{"compound": "Ra₃Sn₂O₅S₂", "space_group": "I4/mmm", "method": "G₀W₀@r²SCAN", "calculated G0W0 band gap used for the impact ionization rates [eV]": 1.75, "onset energy of fast impact ionization for holes (G0W0) [eV]": 5.1, "electron lifetime τ(E_c + 15 eV) from G_0W_0 [fs]": 2.26}
{"compound": "Ra₂PbTiO₆", "space_group": "Fm3̄m", "method": "G₀W₀@r²SCAN", "calculated G0W0 band gap used for the impact ionization rates [eV]": 2.80, "onset energy of fast impact ionization for holes (G0W0) [eV]": 7.0, "electron lifetime τ(E_c + 15 eV) from G_0W_0 [fs]": 1.57}